| Formula | Space group | System | Functional | Remark | Result |
|---|---|---|---|---|---|
| clean GaSb (110) facet | - | reaction As4(g) → As4* (adsorption of a growth species), 1.58 nm² cell | ωB97M-V//r²SCAN+rVV10 | not checked against measurements | energy of the adsorbed system relative to the separated surface and adsorbate -0.68 eV |
| hydrolysis of the Si–N bond in the silicon nitride cluster model SiF3-N(SiH3)2 by water in aqueous solution | - | 6 further explicit waters, in pure water, associative path | r²SCAN-D4/SMD//B3LYP-D4 | this method missed its lab check | G(reactant complex) − G(separated reactants) at 25 °C 24.3 kJ/mol; G_rel of the 1st intermediate (adduct, T = 25 °C, referenced to separated reactants) -8.2 kJ/mol; TS2 free energy referenced to the free reactants (H-transfer step, T = 25 °C) -5.8 kJ/mol; relative Gibbs energy of the adduct INT2 (25 °C, separated reactants as zero) -8.8 kJ/mol; relative Gibbs energy of the third transition state (hydrogen transfer, 25 °C, separated reactants = 0) 9.8 kJ/mol; Gibbs energy of the third reaction intermediate (adduct) minus the summed Gibbs energies of the individual reactants at 25 °C 3.0 kJ/mol |
| monoclinic Ga2O3 | - | Hf-Li pair (Hf_Ga–Li_Ga), charge -1, on the Ga site with 6 O at 1.94 to 2.07 Å | DFT (r2SCAN) | such values missed their lab check | defect-induced change in the 1s binding energy of one oxygen atom 1.3 Å from the center of the defect (initial-state model, relative to the perfect crystal) -0.74 eV; defect-induced change in the 1s binding energy of one oxygen atom 1.6 Å from the center of the defect (initial-state model, relative to the perfect crystal) -0.78 eV; defect-induced change in the 1s binding energy of one oxygen atom 2.4 Å from the center of the defect (initial-state model, relative to the perfect crystal) -1.23 eV; defect-induced change in the 1s binding energy of one oxygen atom 2.5 Å from the center of the defect (initial-state model, relative to the perfect crystal) -1.05 eV; defect-induced change in the 1s binding energy of one oxygen atom 2.6 Å from the center of the defect (initial-state model, relative to the perfect crystal) -0.07 eV; defect-induced change in the 1s binding energy of one oxygen atom 2.7 Å from the center of the defect (initial-state model, relative to the perfect crystal) -0.35 eV |
| substitutional tungsten (W_Hf) near the interface in an amorphous HfO2-on-InGaZn4O7 stack, both layers amorphous | - | 0.6 Å into the amorphous HfO2 from interface 1, at a site bonded to 5 O | hybrid DFT (HSE06) | one site in one model | net spin magnetic moment in charge state +1 1 Bohr magnetons; shortest bond length of the W atom, to O, charge state +1 1.783 Å; IAO partial charge on W (charge state +1) 1.77 e; max. Hirshfeld spin per atom (W, q = +1) 0.75 Bohr magnetons |
| F on O's site in amorphous InGaZnO4 of low density (5.24 g/cm³) | - | mean over sites, Fermi level at the conduction band minimum, against ½F2 and ½O2 | HSE06 (relaxed in HSE06) | a learned potential made the glass; not checked against measurements | defect formation energy E^f[X^q] for q = +1 -0.66 eV |
| orthorhombic PbZrO3 | - | Fe substituting for Pb, on the 4g site with 4 O neighbours at a mean 2.50 Å | r²SCAN with HSE06 band edges | less sure for a partly filled d or f shell; the host's gap is unsure; this method missed its lab check | (2-/-) defect level above the top of the valence band 3.39 eV; (2-/-) defect level below the bottom of the conduction band 0.46 eV |
| hexagonal TaB2 | P6/mmm, No. 191 | Be_i diffusion | DFT (r2SCAN) | - | local magnetic moment on Be in the most stable configuration 0 Bohr magnetons; relaxation volume Ω_rel of the lowest-energy state 14.0 Å³; shortest Be-B distance in the lowest-energy state 1.88 Å |
| Ru_i in amorphous As2Se3 | - | mean over cells' lowest sites | DFT (r2SCAN) | not checked against measurements; a learned potential made the glass; the guest binds to a flaw of the glass in some cells; inside a band | (2+/4+) defect level above the top of the valence band -0.27 eV |